r²SCAN predicts that PdMnSrAs₂(100) surface (space group I-4m2, no. 119) (6.2 Å film) has a DOS near EF (about ±0.2 eV) of 0.384 states/eV per atom, a near-EF spin polarization of 13.53 % and a largest on-site spin moment of 3.956 Bohr magnetons.